Simulation summary

[rev-vdW-DF2//r2SCAN+rVV10] clean GaN(11-20) surface, neutral Si atom on Ga's site, 1.14 nm² cell (remark: r2SCAN+rVV10 missed its lab check; the reference has a trapped carrier, so it depends on that one's depth): segregation energy from the fifth atomic layer to the top atomic layer (negative if favourable) = -0.42 eV, segregation energy from the fifth atomic layer to the second atomic layer (negative if favourable) = -0.60 eV, segregation energy from the fifth atomic layer to the third atomic layer (negative if favourable) = -0.33 eV, segregation energy from the fifth atomic layer to the fourth atomic layer (negative if favourable) = -0.15 eV
[ωB97M-V//r2SCAN+rVV10] clean GaAs(111)A-(2×2) surface, neutral Al atom on Ga's site, 1.66 nm² cell (remark: r2SCAN+rVV10 missed its lab check): segregation energy from the fifth atomic layer to the top atomic layer (negative if favourable) = 0.25 eV, segregation energy from the fifth atomic layer to the third atomic layer (negative if favourable) = -0.02 eV
[RPBE//r2SCAN+rVV10] H-covered 4H-SiC(000-1), neutral P atom on C's site, 0.98 nm² cell (remark: r2SCAN+rVV10 missed its lab check; a state is metallic, and so sensitive to the k-mesh): segregation energy from the fifth atomic layer to the top atomic layer (negative if favourable) = -0.61 eV, segregation energy from the fifth atomic layer to the third atomic layer (negative if favourable) = -0.18 eV, segregation energy from the fifth atomic layer to the top atomic layer, with that site's H gone to the gas as ½ H2 (negative if favourable) = -2.53 eV
[rev-vdW-DF2//r2SCAN+rVV10] H-covered (0001) surface of 4H-SiC, neutral Ge atom on Si's site, 0.98 nm² cell (remark: r2SCAN+rVV10 missed its lab check): segregation energy from the fifth atomic layer to the top atomic layer (negative if favourable) = -0.21 eV, segregation energy from the fifth atomic layer to the third atomic layer (negative if favourable) = 0.01 eV